PBE0-D3(BJ)/SMD//B3LYP-D4 predicts that B–O bond cleavage in B(OH)2-OSi(OH)3 (a borosilicate glass cluster model) by H2F3⁻ in aqueous solution (3 added explicit waters, c(etchant) = 1 mol/L, along the associative path) (remark: this method missed its lab check) has a Gibbs energy barrier at 25 °C (largest rise from the reactants or any minimum reached first) of 37.0 kJ/mol and a log10 of the Eyring rate per bond in s⁻¹ (25 °C, 1 mol/L of etchant) of 6.3.
PBEsol ΔSCF on r2SCAN+rVV10 geometries predicts that a Si atom (in H3NSi3; bonded to H and N, and to 3 Ir of the surface) of reacted trisilylamine (split into H3NSi3 (on Ir) and 6 × H (on Ir)) on clean Ir(111) (at a coverage of 0.98/nm²) (remark: not checked against measurements; other products may be lower) has a core-level Si 2p3/2 binding-energy shift (relative to Si bonded to 3 H and N in gaseous SiH3(NSi2H6), after adding the adsorbate-free surface's work function) of -1.23 eV.
As measured, Mo1 Si2 (I4/mmm) has a work function of 4.73 eV. RPBE//rev-vdW-DF2 predicts that Mo1 Si2(101) surface (I4/mmm) (outer planes as cut: Si/Mo/Si/Si at depths of 0.0/1.0/2.0/3.0 Å, axes: 3.2 × 3.2 × 7.9 Å) (remark: not checked against measurements) has a work function of 4.89 eV.
DFT-PBEsol predicts that the band of the symmetric N-H stretch of weakly hydrogen-bonded NH2 bonded to Si (2 modes per cell) at the reacting site after the step N-H* + Si(nPr)Cl3 → N-Si(nPr)Cl2* + HCl on β-Si3N4(0001) with 6.0 NH2/nm² and 6.0 NH/nm² (cell area 1.5 nm²) (remark: not checked against measurements; the product may have lower forms) has an infrared intensity (per cell, field normal to the surface) of 2.6 km/mol.
DFT-PBEsol predicts that the TaC(100)-supported Ru_2 cluster (bare support) (minimum-energy configuration found, non-reacted with the surface) (remark: the same calculation in r2SCAN+rVV10 missed its lab check) has a binding energy per atom against isolated adatoms (positive if bound) of 0.50 eV, an energy to detach one atom as an isolated adatom of 1.00 eV, an energy per atom relative to the bulk metal of 1.61 eV and a binding energy per atom against free atoms (positive if bound) of 6.16 eV.
r2SCAN+rVV10//rev-vdW-DF2 gives the reaction Ru(Me-amd)2(CO)2* → Ru(Me-amd)(CO)2* + Me-amd* on Ru/Si-terminated CsCl-type RuSi(110) (Me-amd: N,N'-dimethylacetamidinate) (remark: the same calculation in rev-vdW-DF2 missed its lab check; DFT didn't follow the whole path) an activation barrier from the adsorbed reactant of 0.34 eV and an energy of the transition state relative to the gas-phase reactant of -0.82 eV.
DFT (r2SCAN) predicts that interstitial Fe diffusion in β-Ga2O3 (C2/m) (path: the lowest for long-range travel along one line, charge +3) (remark: a rival form or path lies close; the supercell may bias an open shell's anisotropy; not checked against measurements) has a slope of the migration barrier with tensile biaxial strain in the (001) plane of -28 meV/% and a slope of the migration barrier with tensile strain under uniaxial stress along [100] of 1 meV/%.
HSE06-D3//r2SCAN+rVV10 predicts that AlEt3 adsorbed on AlN(0001), with NH2 on three in four of the top Al atoms and NH3 on the rest (molecular adsorption, coverage 1.00 nm⁻²) (remark: not checked against measurements; the slab has an unscreened polarization field; counts from the monomer, though the vapour can be largely dimers) has an adsorption energy (negative if bound) of -1.30 eV.
HSE06 on r2SCAN geometries predicts that an O atom (bonded to 3 In and 1 Zn; 3.15 Å from the defect) at interstitial H (charge +1; as a hydroxyl; nearest metals Zn at 2.3 Å, Zn at 2.4 Å, In at 2.4 Å, Zn at 2.4 Å and In at 2.8 Å) in non-crystalline In-Zn oxide of metal composition In:Zn = 1:2 (remark: such values missed their lab check; a learned potential made the glass) has a quadrupole coupling C_Q of ¹⁷O of -2.40 MHz.
r2SCAN+rVV10 predicts that Si-for-Mo substitution in a freestanding 2H-phase MoTe2 monolayer (remark: such values missed their lab check) has a transition level above valence band (+2/+1) of -0.56 eV, a transition level below conduction band (+2/+1) of 1.73 eV, a transition level relative to the vacuum level (+2/+1) of -5.63 eV, a transition level above valence band (+1/0) of 0.02 eV, a transition level below conduction band (+1/0) of 1.16 eV and a transition level relative to the vacuum level (+1/0) of -5.06 eV.
DFT (r2SCAN) predicts that W (Im-3m) (strained along the (100) plane normal, no lateral cell relaxation) (remark: past the first instability in r2SCAN) has a distance between the W-W neighbours that the load stretches most (at 18% tensile strain) of 3.737 Å, a distance between the W-W neighbours that the load stretches most (at 21% tensile strain) of 3.832 Å, a distance between the W-W neighbours that the load stretches most (at 24% tensile strain) of 3.927 Å, a distance between the W-W neighbours that the load stretches most (at 27% tensile strain) of 4.022 Å, a distance between the W-W neighbours that the load stretches most (at 30% tensile strain) of 4.117 Å and a distance between the W-W neighbours that the load stretches most (at 33% tensile strain) of 4.212 Å.
r2SCAN+rVV10 gives Ge on S's site in free-standing monolayer 2H-MoS2 (remark: such values missed their lab check) a transition level above valence band (-1/-2) of 2.09 eV, a transition level below conduction band (-1/-2) of -0.32 eV and a transition level relative to the vacuum level (-1/-2) of -4.07 eV.
HSE06 on r2SCAN+rVV10 geometries gives Al0.83Sc0.17N (wurtzite), In content 12.5% of cation sites (zero external stress, single Al34Sc8In6N48 SQS cell, lowest-lying free (unconstrained) switching path found, 48-f.u. cell) a theoretical band gap (at the transition state) of 3.85 eV.
PBE0-D3(BJ)//ωB97X-D3(BJ) gives dissociative attachment of a free electron to an isolated BaBr molecule producing Ba and Br⁻ (remark: not checked against measurements) a thermochemical threshold energy at 0 K of 0.92 eV.
HSE06 on r2SCAN geometries gives an O atom (bonded to 3 Ga; 2.99 Å from the defect) at an O vacancy holding two H (charge +2; as one H on metal and a hydroxyl; the missing O was bonded to 1 In, 1 Ga and 1 Zn; nearest metals Ga at 1.8 Å, In at 2.4 Å, Zn at 2.5 Å, Zn at 3.0 Å and Ga at 3.6 Å) in am-InGaZnO4 (remark: such values missed their lab check; a learned potential made the glass) a quadrupole coupling C_Q of ¹⁷O of 6.31 MHz.
r2SCAN molecular dynamics predicts that the S recoil in S2 W1 (2H polytype, bonded to 3 W, 150-atom cell at 0 K, at r2SCAN+rVV10's lattice, kicked about 3° off the line of one of its bonds, towards that neighbour, 3° from pointing at a bonded neighbour, 47° from the c axis, on a line that passes 0.1 Å from the W atom 2.4 Å ahead, one trajectory after a recoil of 17.2 eV) has a kinetic energy of the struck atom (at 445.18 fs) of 0.16 eV, a kinetic energy of the struck atom (at 662.82 fs) of 0.09 eV and a kinetic energy of the struck atom (at 991.93 fs) of 0.01 eV.
ωB97M-V//r2SCAN+rVV10 gives the reaction O-H* + HfCp2Me2 → O-Hf(C5H5)2Me* + CH4 (HfCp2Me2 = bis(cyclopentadienyl)dimethylhafnium) on hydroxylated m-ZrO2(-111) slab carrying 4.5 bridging OH per nm² (1.33 nm² supercell) (remark: r2SCAN+rVV10 missed its lab check on barriers) a transition-state energy (relative to the separated reactants) of -0.57 eV.
r2SCAN+rVV10 predicts that the reaction Si-N + CH3OH → Si-OCH3 + H-N of one molecule with one Si-N bond in hydrogenated amorphous silicon carbonitride (SiCN:H) with 39% H (modelled as Si36N22C28H54) (at one 1.77 Å bond picked as typical, with the attacked Si bonded to 1 N and 3 C, and the leaving N to 3 Si at angles of 113° and 119° to the bond, in the product) (remark: the glass is a bond-switching model) has a Bader charge of the attacked Si of 2.87 e, a Bader charge of the leaving N of -2.09 e, a Bader charge of the molecule's O of -1.40 e and a Bader charge of the transferred H of 0.54 e.
r2SCAN+rVV10 gives the reaction Si-O + HF → Si-F + H-O of one molecule with one Si-O bond in a-SiO2 with OH:Si = 1:6 (Si36O75H6 cell) (for one 1.62 Å bond taken as typical, leaving O linking 2 Si at 131°, attacked Si 4-fold coordinated by O, before uptake of the gas molecule) (remark: the glass is a bond-switching model) a Bader charge of the attacked Si of 3.27 e and a Bader charge of the leaving O of -1.63 e.
DFT-PBEsol gives the band of the Ge-Si stretch of SiH2 bonded to Ge and Si (one mode per cell) at the reacting site after the step Si2H6(g) → Si2H5* + H* (at neighbouring atoms of two dimers in one row (bare Ge and bare Ge)) on pristine Ge(001)(2×1) (cell area 2.6 nm²) (remark: not checked against measurements; the product may have lower forms) an infrared intensity (per cell, field normal to the surface) of 0.1 km/mol.
DFT (r2SCAN) gives O_i in a-Ga-Zn-O (Ga:Zn = 1:1) (charge 0, as a peroxide ion, with O bonded to Ga at 1.91 Å, Zn at 2.00 Å, and O bonded to Ga at 1.89 Å, Zn at 2.32 Å) (remark: a learned potential made the glass) a O-O bond length of 1.481 Å, a highest harmonic wavenumber of the defect's atoms, with the host held of 887 cm-1 and a mean Bader charge of that O of -0.71 e.
ωB97M-V/C-PCM//B3LYP-D4 predicts that the H3PO4-promoted aqueous hydrolysis of the B–O bond in the borosilicate glass model cluster B(OH)2–OSi(OH)3 (3 added explicit waters, c(etchant) = 1 mol/L, along the associative path) (remark: this method missed its lab check; the change with temperature is unreliable) has a log10 of the Eyring rate per bond in s⁻¹ (80 °C, 1 mol/L of etchant) of 3.0 and a log10 of the Eyring rate per bond in s⁻¹ (160 °C, 1 mol/L of etchant) of 2.7.
PBE0-D3(BJ)/SMD//B3LYP-D4 gives the aqueous cleavage of the Si-O bond of SiF3-OB(OH)3⁻ (a cluster model of borosilicate glass) by water (helped by H3PO4) (associative alternative to the lowest reaction path identified, at 1 M etchant with 3 more explicit waters) (remark: this method missed its lab check; rough, as a constrained structure stands in for a saddle) a Gibbs energy barrier at 25 °C (largest rise from the reactants or any minimum reached first) of 25.4 kJ/mol.
PBEsol at r2SCAN's lattice gives the complex formed by N at an interstitial site and Zr on the Hf site in baddeleyite-type HfO2 (charge +2, C1 symmetry, local vibrational mode: the 2nd highest of 2, an asymmetric O-N-O stretch) (remark: its lab check passed, but had no case like this) a harmonic wavenumber of 927 cm-1.